VFe6Rh (P4/mmm, #123) by r2SCAN -> avg. Im ε_inter for λ from 800 to 2500 nm 36
W3Te2Se4 (P-6m2) by r2SCAN+rVV10 -> CBM effective mass 0.48 mₑ
Ca3Au4Si2 (C2/m) by r2SCAN -> reflectance at 450 nm 55 %, reflectance at 550 nm 60 %, reflectance at 633 nm 60 %, reflectance at 650 nm 60 %
CeMgPd2As2 (P-3m1, #164) by r2SCAN -> mean atomic volume 18.8 A^3/atom